According to r2SCAN, Sr3NiOs2O9 [P-3m1, No. 164] has a formation enthalpy of -2.1 eV per atom.
According to r2SCAN, Ti3Co20B6 [Fm-3m] has a formation enthalpy of -0.3 eV per atom.
At the r2SCAN level, YMgIn [P-62m] shows a formation enthalpy of -0.5 eV per atom.
According to r2SCAN, HfTa3C2 [P-3m1, No. 164] has a formation enthalpy of -0.7 eV per atom.
According to r2SCAN+rVV10, SbTeS3 [P21/m, No. 11] has a formation enthalpy of 0.0 eV per atom.
According to optB86b-vdW, LiCaAs [Pnma, No. 62] has a formation enthalpy of -1.1 eV per atom.
According to r2SCAN+U+rVV10, InCr(BO3)2 [R-3] has a formation enthalpy of -2.5 eV per atom.
According to r2SCAN+rVV10, LuNiGa [Pnma, No. 62] has a formation enthalpy of -0.7 eV per atom.
According to r2SCAN+rVV10, ZnSc2S4 [Fd-3m] has a formation enthalpy of -1.9 eV per atom.
At the r2SCAN level, Zn3MnSe4 [P-43m, No. 215] shows a formation enthalpy of -0.9 eV per atom.
According to r2SCAN, hexagonal Mn5Si3 [P63/mcm] has a formation enthalpy of -0.4 eV per atom. Experiment gives it a formation enthalpy of -200.9 kJ/mol (298 K).
At the r2SCAN+rVV10 level, BiIn3Te2 [P3m1] shows a formation enthalpy of -0.3 eV per atom.
At the r2SCAN level, ScHfSb [P4/nmm] shows a formation enthalpy of -0.8 eV per atom.
At the r2SCAN level, Ag2CuAsSe4 [I-4, No. 82] shows a formation enthalpy of -0.1 eV per atom.
According to r2SCAN, BaPb(BO3)2 [R-3] has a formation enthalpy of -2.3 eV per atom.
According to r2SCAN, Li2AuSn [F-43m, No. 216] has a formation enthalpy of -0.5 eV per atom.
According to HSE06+D3, Ga2BiSb [I-42d] has a formation enthalpy of -0.1 eV per atom.
At the r2SCAN+rVV10 level, Pd3Te4 [C2/m, No. 12] shows a formation enthalpy of -0.4 eV per atom.
According to r2SCAN, HgCd4Te5 [R3m] has a formation enthalpy of -0.5 eV per atom.
According to r2SCAN+rVV10, Ba2GeTe2Se2 [P21/m, No. 11] has a formation enthalpy of -1.4 eV per atom.
According to r2SCAN0, beta-HfB2O5 has a formation enthalpy of -3.1 eV per atom.
At the r2SCAN level, ordered ScMg0.5Zn1.5 [P4/mmm, No. 123] shows a formation enthalpy of -0.3 eV per atom.
At the r2SCAN level, MnCoSi4 [I4/m, No. 87] shows a formation enthalpy of -0.1 eV per atom.
At the r2SCAN level, CaNi4In6 [P-6m2] shows a formation enthalpy of -0.2 eV per atom.
According to r2SCAN, olivine-type calcium orthogermanate has a formation enthalpy of -2.8 eV per atom.
At the r2SCAN level, CaBeO2 [I-42d, No. 122] shows a formation enthalpy of -2.9 eV per atom.
According to PBEsol, KNi2In9 [P6/mmm, No. 191] has a formation enthalpy of -0.1 eV per atom.
At the r2SCAN level, ZnSeO3·H2O [P21/c, No. 14] shows a formation enthalpy of -1.1 eV per atom. Experimentally, ZnSeO3·H2O (P21/c) has a formation enthalpy of -931.01 kJ/mol for ZnSeO3(H2O) (single crystal, 298 K, solution calorimetry).
According to r2SCAN+rVV10, CaZnTeSe [R3m] has a formation enthalpy of -1.2 eV per atom.
According to r2SCAN, Mg2SnGeN4 [I-42m, No. 121] has a formation enthalpy of -0.6 eV per atom.
According to r2SCAN, RuB4 [Pmmn] has a formation enthalpy of -0.1 eV per atom.
At the r2SCAN level, NaGeTe2 [P-1, No. 2] shows a formation enthalpy of -0.5 eV per atom.